Calculations on the reaction O-H* + RuO4 → O* and (RuO4·H)* on OH-terminated disordered RuO2 layer on Ru(0001) at 3.8 OH/nm², modelling native ruthenium oxide (1.57 nm² supercell) with RPBE//r²SCAN+rVV10 (remark: r2SCAN+rVV10 missed its lab check on barriers; its electronic state is in doubt; one patch of a glass that a learned potential made; other bonds change too) yield a transition-state level, with the zero of energy at the separated reactants of 1.59 eV. With r²SCAN + T-matrix and Boltzmann transport, we obtain for zinc-site bismuth in wurtzite ZnO in P63mc (q = +1, defect density 1×10²⁰ cm⁻³, without phonon-carrier scattering) (remark: this method missed its lab check on dopants that give free carriers) a mean phonon-defect scattering rate at 1.5 THz (mass perturbation only) of 14 ns⁻¹, a mean phonon-defect scattering rate at 2 THz (mass perturbation only) of 110 ns⁻¹, a mean phonon-defect scattering rate at 3 THz (mass perturbation only) of 29 ns⁻¹ and a mean phonon-defect scattering rate at 4 THz (mass perturbation only) of 27 ns⁻¹. Calculations on a 4-atom Cu cluster on Si(100)-(2×1), with one NH2 and one H on each dimer, and every NH2 on the same side of the row (lowest form found, unreacted with the surface) with HSE06+D3(BJ)//r²SCAN+rVV10 (remark: the same calculation in r2SCAN+rVV10 missed its lab check; an atom lies within the surface; includes the cost of raising sunken adatoms to the surface; rests on an intact structure that is metastable against reacting with the surface) yield an E_b/n relative to isolated adatoms (positive = attractive) of 0.66 eV. With r²SCAN+rVV10, we obtain for an antiparallel SnS2/ZrS2 heterobilayer with AbC AcB stacking (SnS2 on top) (registry given bottom first, anions in caps, strained to a shared lattice constant a) (remark: not checked against measurements) an E_VBM(Γ) − E_vac (top side) of -6.772 eV, a contribution of layer 1 from the bottom to the valence band maximum of 99 %, a contribution of layer 2 from the bottom to the valence band maximum of 1 %, an energy of the conduction band bottom at M with the top-side vacuum level set to zero of -5.274 eV, a layer-projected weight of the conduction band minimum (CBM) on layer 1 from the bottom of 99 % and a layer-projected weight of the conduction band minimum (CBM) on layer 2 from the bottom of 1 %. With r²SCAN+rVV10//rev-vdW-DF2, we obtain for the reaction Rh(cod)Cp(g) + 35/2 H2(g) → Rh(s) + 13 CH4(g) (cod: 1,5-cyclooctadiene) (remark: this method missed its lab check, putting depositions too far uphill) a ZPE-uncorrected reaction energy (electronic energies only) of -15.61 eV, a reaction free energy at 200 °C with each gas at 1 bar of -10.92 eV, a reaction free energy at 300 °C with each gas at 1 bar of -10.47 eV and a reaction free energy at 400 °C with each gas at 1 bar of -9.96 eV. Calculations on a single O vacancy in the near-interface region of an amorphous Al2O3/(-201)-oriented β-Ga2O3 structure (1.4 Å into the amorphous Al2O3 from interface 1, total charge +1, reaction: H in the O vacancy → the vacancy + H on a nearby anion) with HSE06 + transition-state theory with a kT/h prefactor (remark: one path at one site in one model; not checked against measurements) yield a log10 of the forward rate constant (s⁻¹) from the ZPE-corrected barrier at 125 °C of -22.3 and a log10 of the forward rate constant (s⁻¹) from the ZPE-corrected barrier at 400 °C of -7.7. With DFT (LDA), we obtain for monolayer MoS2 sandwiched between two WS2 monolayers with the bottom-to-top stacking sequence AbA CaC AcA (registry given bottom first, anions in caps, strained to a shared lattice constant a) (remark: not checked against measurements) a valence band edge referenced to the upper vacuum level of -5.401 eV and an E_CBM w.r.t. the vacuum above the top surface of -4.397 eV. Calculations on the gas-phase dissociative ionization e⁻ + SnCl3(NEt2) → SnCl2(NEt2) + Cl⁺ + 2 e⁻ with PBE0-D3(BJ)//ωB97X-D3(BJ) (remark: not checked against measurements) yield a thermochemical threshold E_th(0 K) of 16.19 eV. Calculations on an O atom (bonded to 2 In and 2 Ga; to 1 In, 2 Ga and 1 Zn without the defect; 2.03 Å from the defect) at an O vacancy (charge +2; the missing O was bonded to 3 In; nearest metals In at 2.2 Å, In at 2.3 Å, In at 2.4 Å, Zn at 2.8 Å and Ga at 3.4 Å) in amorphous InGaZnO4 generated with a cooling rate of 3 K/ps with HSE06 on r²SCAN geometries (remark: such values missed their lab check; a learned potential made the glass; includes a lasting rearrangement of the glass) yield a ¹⁷O C_Q of 3.15 MHz. With rev-vdW-DF2, we obtain for CH2CHI on the (111) surface of iridium (remark: this method missed its lab check on binding energies; some starts fell apart, so it may be short-lived) a free energy of adsorption with harmonic vibrational contributions at 200 °C and 10 Pa of -0.50 eV, a free energy of adsorption with harmonic vibrational contributions at 300 °C and 10 Pa of -0.22 eV and a free energy of adsorption with harmonic vibrational contributions at 400 °C and 10 Pa of 0.05 eV. With DD-PBE0, we obtain for a N2 molecule at an interstitial site in amorphous InGaZnO with an In:Ga:Zn ratio of 10:1:1 (site next to a void, relaxing at q = 0 to an N2 molecule with one N–Zn bond of 2.26 Å and no metal bond on the other N, Fermi level at the CBM, referenced to gas-phase N2) (remark: a learned potential made the glass; not checked against measurements; without dispersion; one site in one model) an E_form, charge state 0 of 0.75 eV. Calculations on perovskite CaTiO3 with 1 Ti replaced by Ga and 1 O by F in a supercell of 8 formula units (lowest-energy configuration found, zero stress, space group P1) with DFT (LDA) (remark: not checked against measurements) yield a calculated band gap E_g of 2.46 eV.